DFT results

Q: What does DFT-PBEsol give for Sn2FeTaO6 in Fm-3m, cubic (remark: not the ground state)?
A: The density is 7.575 g/cm³, the mean distance to the nearest neighbour is 2.145 Å, the lattice constant a is 7.937 Å and the mean distance from Sn to its 12 nearest neighbours is 2.806 Å.

Q: What does DFT-PBEsol give for ScInGaAl2N5 in Cm, monoclinic?
A: The density is 4.798 g/cm³, the mean distance to the nearest neighbour is 1.944 Å, the lattice constant a is 17.18 Å, the lattice constant b is 3.251 Å, the lattice constant c is 4.541 Å and the β of the conventional cell is 105.3 °.

Task: estimate the DFT-PBEsol result for InGa2AlP3N in Pm, monoclinic.
Answer: density 4.298 g/cm³, mean distance to the nearest neighbour 2.164 Å, lattice constant a 6.131 Å, lattice constant b 3.770 Å, lattice constant c 6.489 Å and β of the conventional cell 90.26 °

Q: What does DFT-PBE give for Pb2Ge2SSeTe2 in Pmm2, orthorhombic?
A: The density is 6.575 g/cm³, the mean distance to the nearest neighbour is 2.845 Å, the lattice constant a is 4.215 Å, the lattice constant b is 6.159 Å, the lattice constant c is 9.008 Å and the mean distance from Pb to its 6 nearest neighbours is 3.098 Å.

Q: What does DFT-PBE give for K8Ag2Au2BiSb3 in Cm, monoclinic?
A: The density is 4.383 g/cm³, the mean distance to the nearest neighbour is 3.158 Å, the lattice constant a is 15.28 Å, the lattice constant b is 10.66 Å, the lattice constant c is 8.198 Å and the β of the conventional cell is 121.9 °.

Task: estimate the DFT-r2SCAN result for CsSnIBr2 in P4/mmm.
Answer: density 4.179 g/cm³, mean distance to the nearest neighbour 3.206 Å, lattice constant a 5.846 Å, lattice constant c 6.258 Å, mean distance from I to its 2 nearest neighbours 3.129 Å and mean distance from Br to its 2 nearest neighbours 2.923 Å

Q: What does DFT (LDA) give for Sn4HfGe3N8 in Pm, monoclinic?
A: The density is 7.231 g/cm³, the mean distance to the nearest neighbour is 1.949 Å, the lattice constant a is 5.122 Å, the lattice constant b is 5.669 Å, the lattice constant c is 7.776 Å and the β of the conventional cell is 90.67 °.

Q: What does DFT-PBE give for BiSc2SbSe2Te4 in Pm?
A: The density is 5.562 g/cm³, the mean distance to the nearest neighbour is 2.833 Å, the lattice constant a is 7.283 Å, the lattice constant b is 4.178 Å, the β of the conventional cell is 102.2 ° and the mean distance from Sb to its 6 nearest neighbours is 3.011 Å.

Task: estimate the DFT-PBE result for NiPtPdAu in Cm, monoclinic.
Answer: density 15.29 g/cm³, mean distance to the nearest neighbour 2.679 Å, lattice constant a 5.495 Å, lattice constant b 9.178 Å, lattice constant c 5.480 Å and β of the conventional cell 118.9 °

Q: What does DFT-r2SCAN give for SrPbNiWO6 in F-43m?
A: The density is 8.463 g/cm³, the mean distance to the nearest neighbour is 2.110 Å, the lattice constant a is 7.922 Å, the mean distance from Pb to its 12 nearest neighbours is 2.801 Å and the mean distance from Sr to its 12 nearest neighbours is 2.801 Å.

Task: estimate the DFT (LDA) result for NbV2B3 in I4/mmm, tetragonal.
Answer: density 6.142 g/cm³, mean distance to the nearest neighbour 2.109 Å, lattice constant a 3.076 Å, lattice constant c 12.98 Å, mean distance from V to its 6 nearest neighbours 2.161 Å and mean distance from Nb to its 6 nearest neighbours 2.194 Å

Experimentally, GeO2 (tetragonal, P42/mnm) has a density of 6.239 g/cm³ (298 K).
Task: estimate the DFT-PBEsol result for beta-quartz germania.
Answer: density 3.526 g/cm³, mean distance to the nearest neighbour 1.736 Å, lattice constant a 5.380 Å, lattice constant c 5.897 Å and mean distance from Ge to its 4 nearest neighbours 1.736 Å